First-principles data

Ti3Hf2Zr3Si8 (Pmm2) by PBEsol -> electronic density of states near the Fermi level (within about 0.4 eV) 0.552 states/eV per atom
I2 Pb1, sheet, +1% equibiaxial in-plane strain by CHGNet 0.3.0 (machine-learned potential) -> lowest zone-centre optic mode frequency (negative when imaginary) 21.25 cm^-1
Al4 Ni1 Ti1 (Amm2, #38) by PBEsol -> largest Ti–ligand distance in the first coordination shell 2.951 Å
Ru3Co4Ni (Amm2) by LDA -> magnetic moment 0.68 μB/atom
10H-ZnS (P63mc, #186), -0.8% isotropic strain within the (0001) plane by PBE -> orientationally averaged effective hole mass (harmonic average) 0.420 m0, energy difference ΔE with respect to the unstrained lattice 1.397 meV per atom, mean biaxial stress (tension positive) -1.130 GPa; vs lab value: unstrained ZnS (phase not stated): hole mass 0.58 m_e (300 K, zincblende and wurtzite not distinguished)
Al1 P2 Sc1 (R3m, #160) by PET-OMat-S (machine-learned potential) (remark: without LO-TO splitting) -> highest Γ-point phonon frequency 381 cm^-1
ZrSSe (P21/m) by r2SCAN+D3(BJ) -> average distance from the Zr site to its 6 nearest neighbors 2.626 Å
Hg1 N2 Si1 (P3m1, #156), under 10 GPa pressure by PBE -> average volume per atom 11.9 Å³/atom